Relaxed structures from a DFT study of the reaction TiCpCl3* + H* → TiCpCl2* + HCl* on Al-terminated γ-TiAl(110) precovered with 6.6 H per nm²

They can include metastable forms and reference structures, such as a clean host or a free molecule. Learned potentials proposed many of the starting structures, and made any amorphous part.

A slab (Al48H9Ti36), relaxed in rev-vdW-DF2 with the first 48 atoms held:
93
Lattice="12.1905 0 0 -4.0635 11.2331 0 0 0 27.5" pbc="T T F"
Al 0 1.404 6
Al 4.064 1.404 6
Al 8.127 1.404 6
Al 0 4.212 6
Al 4.064 4.212 6
Al 8.127 4.212 6
Al 0 7.021 6
Al 4.064 7.021 6
Al 8.127 7.021 6
Al 0 9.829 6
Al 4.064 9.829 6
Al 8.127 9.829 6
Ti 2.032 0 7.404
Ti 6.095 0 7.404
Ti 10.159 0 7.404
Ti 2.032 2.808 7.404
Ti 6.095 2.808 7.404
Ti 10.159 2.808 7.404
Ti -2.032 5.617 7.404
Ti 2.032 5.617 7.404
Ti 6.095 5.617 7.404
Ti -2.032 8.425 7.404
Ti 2.032 8.425 7.404
Ti 6.095 8.425 7.404
Al 0 1.404 8.808
Al 4.064 1.404 8.808
Al 8.127 1.404 8.808
Al 0 4.212 8.808
Al 4.064 4.212 8.808
Al 8.127 4.212 8.808
Al 0 7.021 8.808
Al 4.064 7.021 8.808
Al 8.127 7.021 8.808
Al 0 9.829 8.808
Al 4.064 9.829 8.808
Al 8.127 9.829 8.808
Ti 2.032 0 10.212
Ti 6.095 0 10.212
Ti 10.159 0 10.212
Ti 2.032 2.808 10.212
Ti 6.095 2.808 10.212
Ti 10.159 2.808 10.212
Ti -2.032 5.617 10.212
Ti 2.032 5.617 10.212
Ti 6.095 5.617 10.212
Ti -2.032 8.425 10.212
Ti 2.032 8.425 10.212
Ti 6.095 8.425 10.212
Al -0.026 1.375 11.617
Al 4.064 1.405 11.625
Al 8.153 1.432 11.617
Al 0.021 4.203 11.602
Al 4.034 4.193 11.614
Al 8.136 4.234 11.632
Al 0.016 7.029 11.596
Al 4.047 7.012 11.597
Al 8.127 7.021 11.641
Al 0.03 9.848 11.613
Al 4.042 9.837 11.602
Al 8.118 9.808 11.633
Ti 2.016 5.618 13.044
Ti 2.045 8.421 13.044
Ti 6.156 0.075 13.056
Ti 1.97 2.733 13.057
Ti 6.101 2.844 13.059
Ti 10.217 2.849 13.065
Ti -1.935 5.638 13.06
Ti 6.017 5.613 13.067
Ti -1.949 8.429 13.067
Ti 6 8.401 13.062
Ti -2.035 11.198 13.058
Ti 6.035 11.19 13.064
Al 4.063 1.405 14.305
Al 8.149 4.283 14.3
H 2.023 7.02 14.315
Al 8.127 7.021 14.304
Al 8.107 9.758 14.3
Al -0.122 1.326 14.366
H 1.752 1.342 14.355
H 6.376 1.466 14.355
Al 8.249 1.48 14.366
Al 0.138 4.201 14.385
Al 3.903 4.164 14.36
H 5.758 4.217 14.355
H 10.48 4.245 14.351
H -1.849 7.032 14.361
Al 0.056 7.037 14.355
Al 4 7.002 14.355
H 5.893 7.008 14.364
H -1.698 9.825 14.355
Al 3.923 9.838 14.385
H 5.769 9.795 14.353
Al 0.159 9.877 14.361
